{"formula": "bare W(110) surface", "case": "one impact of a neutral 25 eV H atom, incidence: normal, aim offset: 0.1 Å from the highest W, impact parameters: 0.10 Å (W, top) and 1.48 Å (W, 2.1 Å below top), slab: 0 K, frame: max. force on projectile", "xc": "PBEsol on r2SCAN geometries", "remark": "not checked against measurements; one trajectory, not a mean; leaves out the loss to the electrons, which may be larger", "potential energy U, with U = 0 for the slab at rest and the projectile infinitely far away [eV]": 24.66}